Calculations on tetragonal ordered In₀.₄Ga₀.₂Al₀.₄N in I4̄m2, no. 119 with PBEsol yield a calculated band gap of 0.97 eV.
Calculations on monoclinic Cs₂PbZn₂S₄ in C2/m, no. 12 (under biaxial strain of +1.6% in the (001) plane, other dimensions fixed) with revPBE0 yield a calculated band gap of 3.07 eV.
Calculations on NbAu4 in I4/mmm with HSE06 yield a calculated band gap of 0.00 eV.
With HSE12, we obtain for SnHg2ZnTe4 in P-4m2 a calculated band gap of 0.64 eV.
With vdW-DF3-opt1, we obtain for orthorhombic ordered LaCuAl₀.₅Ga₂.₅ in Amm2, no. 38 a calculated band gap of 0.00 eV.
With HSE06, we obtain for Al2S3 in Pna21 a calculated band gap of 2.76 eV. In experiments on Al2S3 (α, P61), the band gap is 4.1 eV (300 K).
With HSE06, we obtain for CdCN2 in R-3m a calculated band gap of 3.65 eV.
With rVV10, we obtain for triclinic C₁₀H₂F₄O₂S in P1̄, no. 2 (at a pressure of 1 GPa) a calculated band gap of 2.63 eV.
Calculations on orthorhombic Ba₂CuO₃ in Immm, no. 71 (under uniaxial strain of +1.2% in the [010] direction) with SCAN+rVV10 yield a calculated band gap of 0.00 eV.
With GW (G₀W₀@PBE), we obtain for rocksalt CsF in Fm3̄m, no. 225 a calculated band gap of 8.32 eV. In experiments on it, the band gap is 9.9 eV (rocksalt).
With HSE06, we obtain for In3Al3As4P2 in Cm a calculated band gap of 1.68 eV.
Calculations on monoclinic HfSnPt₂S₈ in P2/m, no. 10 (at the lattice parameters of TiSnPt₂S₈) with HSE06 (remark: doubtful) yield a calculated band gap of 0.65 eV.